{"formula": "ordered Na2.5Li0.5Bi", "sg": "P-4m2", "xc": "r2SCAN+rVV10", "magnetic moment [μB/atom]": 0.00}
{"formula": "Th(TeO3)2", "sg": "P2_1/c", "xc": "PBE0", "volume [Å³/atom]": 16.4}
{"formula": "CsNbCl6", "sg": "R-3", "xc": "PBE", "formation energy [eV/atom]": -1.56}
{"formula": "H2SO4", "sg": "C2/c", "xc": "r2SCAN+D4", "magnetic moment [μB/atom]": 0.00}
{"formula": "CaCr3O4", "sg": "Pm-3n", "xc": "r2SCAN+U", "density [g/cm³]": 4.73}
{"formula": "Cu2TcO3", "sg": "C2/m", "xc": "r2SCAN", "formation energy [eV/atom]": -0.99}
{"formula": "NaLaSn", "sg": "Pnma", "xc": "r2SCAN", "density [g/cm³]": 4.98, "energy above competing phases [meV/atom]": 59, "cohesive energy [eV/atom]": 3.37, "states at Fermi level [per eV per atom]": 0.04}
{"formula": "K7Ni2O8", "sg": "P1", "xc": "r2SCAN", "density [g/cm³]": 2.61, "energy above competing phases [meV/atom]": 57, "cohesive energy [eV/atom]": 3.48, "states at Fermi level [per eV per atom]": 0.48}